Calculated properties

According to r²SCAN, Cl6 Cr1 Rb1 V1 [P-31c] (+1.5% biaxial strain in the (0001) plane) has a net magnetic moment of 0.7 μB/atom.

At the HSE level, Al5 As1 Ga1 N5 [P1] (+2.4% biaxial strain in the (001) plane) shows a calculated smallest direct gap of 1.765 eV, an energy relative to the unstrained cell of 12.59 meV/atom and a mean in-plane stress, positive in tension of 6.767 GPa.

According to GGA-PBEsol, Nb1 Ru3 Sn2 V1 [R3m] has a density of states within about 0.2 eV of the Fermi level of 0.130 states/eV per atom.

At the r²SCAN level, RbKMoCl4Br2 [C2] (+1.2% uniaxial strain along [001]) shows a net magnetic moment of 0.2 μB/atom.

According to HSE06+D3(BJ), V3O4Se2 [P3m1] has a calculated band gap of 0.0 eV.

At the mBEEF level, scheelite-type barium tungstate [I4_1/a] (-2.4% uniaxial strain along [001]) shows a volume of 17 Å³/atom.

According to r²SCAN, Fe3 Ni7 Pd1 Pt1 [Pmmm] has a volume of 12 Å³/atom.

At the HSE level, Ba1 K1 P1 [F-43m] (+2.4% biaxial strain in the (110) plane, other dimensions held) (remark: doubtful) shows a hole mass (harmonic mean over directions) of 1.328 m_e.